First-principles data

WC predicts that MgAg2SiOSe3 (Cm) has an average DOS within approximately ±0.2 eV of the Fermi level of 0.059 states/eV per atom.